Task: estimate the HSE06 ΔSCF on r2SCAN+rVV10 geometries result for a surface Mg atom (bonded to 5 O, and to S of the adsorbate; 0.1 Å above the adsorbate-free surface's top heavy atom) beside reacted H2S (split into SH (on Mg) and H (on O)) on clean MgO(100) surface (coverage 0.71 per nm²) (remark: its lab check passed, but had no case like this; other products may be lower).
Answer: ΔBE(Mg 2p3/2) vs. the substrate peak 0.58 eV